Simulation summary

Crystal  System  Functional  Remark  Stable charge q for E_V ≤ E_F ≤ E_C of Ge [e]
H-decorated N_Ge near the (001) Ge–GeO2 interface  at a depth of 4.0 Å in the Ge from interface 1  DFT-r2SCAN  one site in one model; shallow levels aren't counted  0.00